Compound	Space group	Theory	Aggregate shear-wave velocity V_S [km/s]	Debye temperature Θ_D from the average sound velocity [K]
ordered CuBr0.25Cl0.75	P-43m	PET-OMAD-S (machine-learned potential)	1.481	186.7